- Pb5C2Ge3 (space group R3m): DFT (r2SCAN) formation energy 0.84 eV/atom
- barium titanium antimonide BaTiSb2 (space group Cmcm): SCAN+rVV10 formation energy -0.72 eV/atom
- ordered Mg0.375Hg0.25Zn0.375S (space group P3m1): PET-OMat-S (machine-learned potential) formation energy -0.85 eV/atom
- intermetallic MnCo2Ga3 (space group P4/mmm): MACE-MPA-0 (machine-learned potential) formation energy -0.24 eV/atom
- Zn4GeSTe4 (space group I4mm): DFT (r2SCAN) formation energy -0.25 eV/atom
- intermetallic Au2CoSn (space group P4/mmm): DFT-PBEsol formation energy 0.19 eV/atom
- Pb6SSe3Te2 (space group P3m1): PET-OMAD-S (machine-learned potential) formation energy -0.47 eV/atom
- lead manganese molybdenum oxide Pb2MnMoO6 (space group I4/m): MS0 (remark: doubtful: it includes the strain energy of another functional's geometry) formation energy -1.64 eV/atom
- intermetallic CaAuBi (space group P63/mmc): DFT (r2SCAN) formation energy -0.72 eV/atom
- intermetallic Mn3Pt7 (space group C2/m), spins ferromagnetic: DFT-PBEsol formation energy -0.29 eV/atom
- Ta5Si2C7 (space group R3m): PET-OMAD-S (machine-learned potential) (remark: doubtful: it includes the strain energy of another functional's geometry) formation energy 0.63 eV/atom
- ZrHf2S3Te3 (space group P3m1): hybrid DFT (HSE06) (remark: doubtful: it includes the strain energy of another functional's geometry) formation energy -1.35 eV/atom
- Pt2SnSSe5 (space group P3m1): r2SCAN+rVV10 formation energy -0.44 eV/atom
- intermetallic CrPt2 (space group Immm): DFT (r2SCAN) (remark: not the ground state; doubtful) formation energy -0.10 eV/atom
- SrGeBr6 (space group Fm-3m): DFT (r2SCAN) formation energy -1.15 eV/atom
- intermetallic FeCo2Pt5 (space group Cmmm): hybrid DFT (HSE06) (remark: doubtful: it includes the strain energy of another functional's geometry) formation energy -0.45 eV/atom
- As2Sb2Se3Te3 (space group Pm): SG4 formation energy 0.01 eV/atom
- Ba4P2S (space group Fd-3m): DFT (r2SCAN) formation energy -1.50 eV/atom
- ordered CdS0.75Te0.125Se0.125 (space group Pm): LAK (remark: doubtful: it includes the strain energy of another functional's geometry) formation energy -0.85 eV/atom
- TaWSi4C6 (space group P3m1): SevenNet-0 (machine-learned potential) formation energy -0.08 eV/atom
- strontium titanium niobium oxide Sr2TiNbO6 (space group Fm-3m): LAK (remark: doubtful: it includes the strain energy of another functional's geometry) formation energy -3.36 eV/atom
- cesium lutetium cadmium selenide CsLuCdSe3 (space group Cmcm): DFT (r2SCAN) formation energy -1.55 eV/atom
- ordered ScTe0.5S0.5 (space group R-3m): hybrid DFT (HSE06) formation energy -1.67 eV/atom
- intermetallic Mn5Al6 (space group Immm): PET-OMat-S (machine-learned potential) formation energy -0.23 eV/atom